DFT results

We ran dielectric-dependent r2SCAN hybrid on r2SCAN geometries on substitutional Al on the Si site at the Si-core 90° Shockley partial in the basal plane of SiC (P63mc) (4H polytype, Burgers vector 1/3⟨1-100⟩, line along ⟨11-20⟩, glide plane (0001), core structure: glide set, with the single-period reconstruction, one defect per 12.3 Å of line) (remark: the same calculation in r2SCAN missed its lab check in Si) and found that its defect–dislocation interaction energy at defect charge q = -1, with attraction counted as positive is 0.47 eV.